First-principles data

| formula | space group | system | functional | distance from the H atom to its nearest neighbour, Zn (charge +1) [Å] | displacement of the H atom from the lattice site (charge +1) [Å] | distance from the H atom to its nearest neighbour, Zn (charge -1) [Å] | displacement of the H atom from the lattice site (charge -1) [Å] |
|---|---|---|---|---|---|---|---|
| zinc-blende ZnS | F-43m | H on S's site | DD-RSH-CAM | 1.84 | 0.55 | 1.69 | 1.35 |